First-principles data

| Compound | Space group | System | Theory | Remark | Result |
|---|---|---|---|---|---|
| MoRh | P4/mmm | - | optB88-vdW | without LO-TO splitting | highest optical phonon frequency at Γ 183 cm⁻¹ |
| Zn3Cd | Pm-3m | - | MS-B86bl | - | DOS near EF (about ±0.2 eV) 0.319 states/eV per atom |
| Sr6SnGeNF | F-43m, No. 216 | - | evGW0@r²SCAN | - | calculated band gap 0.4 eV |
| InGa3As3Sb | Pm, No. 6 | at the lattice parameters of InGa3P3Sb | DFT-HSE06 | - | lowest optical phonon frequency at Γ (imaginary shown as negative) 33.07 cm⁻¹ |